According to ωB97X-D3(BJ), gaseous Y(OH) (name: hydroxoyttrium) has a Y-O distance of 1.954 Å. According to B3LYP-D4/C-PCM, YCl2(H2O)-OY(OH)2(H2O) in water (before any attack on the bond shown by the dash, its lowest tautomer has a proton moved) has a Y-O distance (bond to the leaving group) of 2.193 Å. At the B3LYP-D4/C-PCM level, the Y-O scission intermediate (Y2O3 model cluster: Y(OH)F(H2O)-OY(OH)2(H2O), etchant: HCl, solvent: water) (3 further explicit waters, etchant at 1 mol/L, its parts already together, a path on which the metal first binds the new group; at this point: with the bond whole and a new group other than water on the metal) shows a Y-O distance (bond to the leaving group) of 2.253 Å, a Y-Cl distance (new bond) of 2.682 Å and an angle between the new bond and the bond to the leaving group of 172 degrees. According to B3LYP-D4/C-PCM, the first intermediate in the cleavage of the Y–O bond of the Y2O3 cluster model YF2(H2O)-OY(OH)2(H2O) by HF2⁻ in water (3 further explicit waters, etchant at 1 mol/L, a path on which the metal first binds the new group; at this point: with the bond whole and a new group other than water on the metal) has a Y-O distance (bond to the leaving group) of 2.303 Å. According to PBE0-D3(BJ), gaseous Y(acac)3 (acac: acetylacetonato) has a Y-O distance (centre to ligand) of 2.243 Å, an intrinsic atomic orbital charge on the central Y of 1.46 e and a Bader charge on the central Y of 2.35 e. According to B3LYP-D4/C-PCM, the third transition state in the aqueous cleavage of the Y-O bond of Y(OH)2(H2O)-OY(OH)2(H2O) (a cluster model of Y2O3) by HF with H3O⁺ (3 further explicit waters, etchant at 1 mol/L, its parts already together, a path on which the metal first binds the new group; at this point: Y-O breaks) has a Y-O distance (bond to the leaving group) of 2.769 Å and a magnitude of the imaginary frequency of 105 cm-1. At the B3LYP-D4/C-PCM level, the second intermediate state on the reaction path for Y–O bond rupture by H3PO4 in water-solvated YCl2(H2O)-OY(OH)2(H2O) (cluster model for Y2O3) (3 further explicit waters, etchant at 1 mol/L, a path on which the metal first binds the new group; at this point: with the bond whole and a new group other than water on the metal) shows a Y-O distance (bond to the leaving group) of 2.531 Å. According to ωB97X-D3(BJ), gaseous YOBr⁻ (doublet, anion of: bromooxoyttrium) has a Y-O distance of 1.835 Å, a Y-Br distance of 2.724 Å and a Br-Y-O angle of 118 degrees.